Task: estimate the DFT (PBEsol) result for Fe2CoPtB2 [Fmm2].
Answer: volume per atom 9.6 Å³/atom

Q: What does hybrid DFT (HSE06) give for Zn_Fe (site 1 of 3) in Al2Fe3W2 [R3m, No. 160] (1 in 12)?
A: The theoretical maximum gap around the Fermi energy is 0.381 eV and the theoretical ε(lowest unoccupied) − ε(highest occupied) is 0.000 eV.

Task: estimate the SG4 result for the (001) RhScAs surface [Pnma, No. 62] (11.2 Å film) (remark: doubtful: it includes the strain energy of another functional's geometry).
Answer: surface formation energy 1.94 J m-2

Task: estimate the vdW-DF3-opt1 result for the (101) Au2Pd3Pt surface [P4/mmm, No. 123] (13.6 Å film).
Answer: density of states within about 0.2 eV of the Fermi energy 1.341 states/eV per atom

Q: What does DFT (LDA) give for V_Pt[0] (next to 1 Ca, 4 Pt, 3 Sn and 3 Y) in Sn2Pt4YCa [P-6m2, No. 187] (32-atom cell)?
A: The density of states within about 0.4 eV of the Fermi energy is 0.503 states/eV per atom.

Q: What does BEEF-vdW give for Nb_Ta (site 3 of 3) in Ta3HfC3 [R3m, No. 160] (1 in 12)?
A: The density of states within about 0.4 eV of the Fermi energy is 0.418 states/eV per atom.

Q: What does hybrid DFT (HSE06) give for the (100) In2CuPSe2 surface [I-4m2, No. 119] (8.2 Å film)?
A: The theoretical min. direct gap is 0.909 eV.

Q: What does DFT (r2SCAN) give for Tl_Cd in ordered Mg0.75Cd0.25S [P-43m, No. 215] (1 in 8)?
A: The M_tot per cell is 1 μB and the highest spin magnetic moment among all atomic sites is 0.219 μB.

Q: What does r2SCAN+SOC give for Al2AuPtLa [P4/nmm, No. 129]?
A: The density of states within about 0.2 eV of the Fermi energy is 0.572 states/eV per atom.

Q: What does DFT (r2SCAN) give for Nb_Ti in ordered TiIn0.5Al0.5 [P4/mmm, No. 123] (1 in 16)?
A: The substitution energy E_sub is 0.18 eV.

Task: estimate the rev-vdW-DF2 result for NiSe5SF2 [P1, No. 1].
Answer: ΔHf -0.51 eV atom⁻¹

Task: estimate the hybrid DFT (HSE06) result for the (100) Pt2FeTa surface [I4/mmm, No. 139] (7.7 Å film).
Answer: theoretical energy gap 0.00 eV

Q: What does B3PW91 give for Sc_Ca (8-fold site) in Ca3C3Cl2 [Cmcm, No. 63] (1 in 12) (remark: doubtful)?
A: The theoretical maximum gap around the Fermi energy is 1.371 eV.

Task: estimate the DFT (LDA) result for the (11-20) Sc2YS3 surface [P-3m1, No. 164] (5.6 Å film).
Answer: theoretical energy gap 0.00 eV

Q: What does DFT (PBEsol) give for the (010) Ca2Sr3Ba4 surface [C2/m, No. 12] (10.0 Å film)?
A: The surface formation energy is 0.40 J m-2.

Q: What does DFT (LDA) give for Pt_Al in Al2MgO4 [Cmcm, No. 63] (1 in 12)?
A: The M_tot per cell is 1 μB and the highest spin magnetic moment among all atomic sites is 0.570 μB.